| crystal | space group | system | method | remark | result |
|---|---|---|---|---|---|
| the gas-phase reaction Hf(CH3O)3Cp + Si(NH2)4 → Hf(CH3O)2(NH2)Cp + Si(NH2)3(OCH3) | - | second reactant: a molecular model of an amino group; surface modeled: silicon nitride | PBE0-D3(BJ)//ωB97X-D3(BJ) | not checked against measurements | ΔH<sub>r</sub>(T = 298 K) 24.4 kJ mol⁻¹ |
| TiN(111), with a full layer of O in the places of the next N, and H on one O in three | - | reaction OH* + Hacac → acac* + H2O (Hacac = acetylacetone (enol)), 0.93 nm² cell | optB88-vdW//r²SCAN+rVV10 | r2SCAN+rVV10 missed its lab check on barriers; a higher saddle may lie on the way | activation energy E<sub>a</sub> referenced to the adsorbed state 2.98 eV; transition-state energy relative to the separated reactants 1.83 eV |
| bare W(110) | - | reaction Ru(EtCp)2 → C14H17Ru* + H* (by C-H scission; Ru(EtCp)2 = bis(ethylcyclopentadienyl)ruthenium) at a full inhibitor layer of butanethiol (bound by BuSH → C4H9* + S* + ½ H2; 2.7 per nm²), less one molecule per cell,, 1.48 nm² cell, gas at 10 Pa | transition-state theory on r²SCAN+rVV10 | not checked against measurements; with estimated vibrations | Arrhenius activation energy referenced to the adsorbed state at 250 °C 1.01 eV; log10 of the first-order pre-exponential factor for reaction of the adsorbed species in s⁻¹ at 250 °C 13.1; log k (base 10, k in s⁻¹) for the surface reaction from the adsorbed state at 250 °C 3.3; log10 of the reaction probability per impingement at T = 250 °C 0.0 |
| bixbyite In2O3 | Ia-3 | interstitial O, net spin 1 μB at charge -1 and 0 μB at charge -2 | r2SCAN | one charge is never the lowest (negative U); such values missed their lab check | reorganisation energy λ for q = -1, starting at the q = -2 equilibrium geometry 0.77 eV; S<sub>HR</sub> in charge state -1, from the geometry of charge state -2 26; effective vibrational quantum ħΩ at charge -1 along the generalized coordinate Q between charge states -1 and -2 25 meV; reorganisation energy λ for q = -2, starting at the q = -1 equilibrium geometry 1.18 eV; S<sub>HR</sub> in charge state -2, from the geometry of charge state -1 35; effective vibrational quantum ħΩ at charge -2 along the generalized coordinate Q between charge states -1 and -2 30 meV |